MgGa₂Ge₂O₈ [P2₁/c, no. 14]; DFT (r2SCAN); energy of formation: -2.06 eV per atom
Bi₂SeCl [R-3m, no. 166]; hybrid DFT (HSE06); theoretical band gap: 0.00 eV
rock-salt ZrB [Fm-3m]; PBEsol, fully quasi-harmonic; mean linear thermal expansion at 300 K in the full quasi-harmonic approximation by PBEsol: 5.9 10⁻⁶/K
Sr5Mg6Hg4P10 [C2/m], start: r²SCAN; GW (G0W0 from r2SCAN); theoretical band gap: 1.50 eV
epsilon-NiIn [P6/mmm, no. 191]; phonons alone in r2SCAN, at 300 K; mean free path of electrons at 300 K in r2SCAN: 16.9 nm
Be10P2Se7 [P3m1]; r2SCAN+rVV10; energy of formation: -0.74 eV per atom
SnP₂S₆ [R3, no. 146]; HSE06+D3; net moment: 0.00 μB per atom
ordered Na₀.₅Li₀.₅BO₂ [R3, no. 146]; DFT (r2SCAN); net moment: 0.00 μB per atom
Mg2Os(CN)6 [P-31m]; r2SCAN+rVV10; net moment: 0.00 μB per atom
AgCdPS4 [I-4]; r2SCAN+rVV10; volume: 23.8 Å³ per atom
KPt5(CN)11 [C2]; DFT (r2SCAN); density: 4.11 g/cm³; energy above competing phases: 180 meV/atom; cohesive energy: 5.80 eV/atom
Si₄OCl₄ [Amm2, no. 38]; r2SCAN+D4; theoretical Kane energy of the transition across the least direct gap: 0.00 eV
Co₃Si [Fm-3m, no. 225]; DFT (r2SCAN); energy of formation: -0.24 eV per atom
NiAs-type LaI; DFT (r2SCAN); logarithmic mean energy of the phonons that couple in r2SCAN: 9.6 meV; product of λ and the phonons' mean square energy in r2SCAN: 24 meV²
ScAgAu [I4mm]; DFT (r2SCAN); resistivity at 300 K: 10.0 μΩ cm
MgMnSeS [P4/nmm, no. 129]; DFT (r2SCAN); mean electron mass: 1.52 electron masses
Ge₂HI [P3m1, no. 156]; hybrid DFT (HSE06); theoretical band gap: 0.78 eV
AgI₂Br [Cmcm, no. 63]; vdW-DF3-opt2; net moment: 0.00 μB per atom
Cu3Au-type TaIr₃; DFT (r2SCAN); resistivity at 300 K: 7.8 μΩ cm
Ti₄Pt₃ [P4/mmm, no. 123], wavelength: 633, thickness: 10; PBEsol, from the optical spectrum; plasma energy of the free electrons: 3.54 eV
BeAl3ThO3(BO3)3 [R32]; DFT (r2SCAN); bulk modulus: 198 GPa
SeS₂ [R-3m, no. 166]; hybrid DFT (HSE06); theoretical band gap: 1.05 eV
CuCd [Fd-3m, no. 227]; DFT (r2SCAN); density: 9.21 g/cm³; cohesive energy: 2.35 eV/atom; states at Fermi level: 0.251 per eV per atom
Pd₃Sb [Fm-3m, no. 225]; DFT (r2SCAN); density: 11.26 g/cm³; energy above competing phases: 57 meV/atom; cohesive energy: 4.08 eV/atom; states at Fermi level: 0.44 per eV per atom
W₄Tc [I4/m, no. 87]; DFT (PBE); net moment: 0.00 μB per atom
KSnSb [R3m, no. 160]; hybrid DFT (HSE06); theoretical least direct gap: 0.93 eV
CsB₂C₄ [Amm2, no. 38]; DFT (r2SCAN); energy of formation: -0.04 eV per atom
LiNbO2 [P63/mmc]; r2SCAN+rVV10; net moment: 0.00 μB per atom
PbZnO₂ [P4mm, no. 99]; DFT (r2SCAN); volume: 17.3 Å³ per atom
K₂BeTiO₄ [P2₁, no. 4]; DFT (r2SCAN); density: 2.96 g/cm³; cohesive energy: 5.39 eV/atom
LiScNi₂Sb₂ [P-4m2, no. 115]; r2SCAN+rVV10; net moment: 0.00 μB per atom
Li₅Ru₂Al₄ [R-3m, no. 166]; DFT (PBE); density: 3.59 g/cm³; energy above competing phases: 50 meV/atom; cohesive energy: 3.54 eV/atom; states at Fermi level: 0.45 per eV per atom